Simulation summary

compound & symmetry & theory & remark & formation energy [eV per atom] \\
\hline
Ti2SiPTe2 & P-4m2 & r2SCAN+rVV10 & - & -0.81 \\
Ti$_5$Ge$_3$Se & P6$_3$/mcm & MACE-MPA-0 (machine-learned potential) & - & -0.72 \\
Zr$_2$GeBiTe$_2$ & P$\bar{4}$m2 & rSCAN & doubtful: it includes the strain energy of another functional's geometry & -0.70 \\
CdPb$_4$Se$_2$Te$_3$ & I4mm & r2SCAN+rVV10 & - & -0.52 \\
Al$_4$Pd$_2$Mn & R$\bar{3}$m & r2SCAN+rVV10 & doubtful & -0.64 \\
C$_6$H$_4$BrNO & P2$_1$ & LDA & doubtful: it relaxed to a cell whose proportions differ from the given one's by over 8% & -0.02 \\
LaPbN & P4/nmm & SG4 & - & -0.69 \\
Al$_3$Cu$_3$Ir & R3m & SevenNet-l3i5 (machine-learned potential) & - & -0.27 \\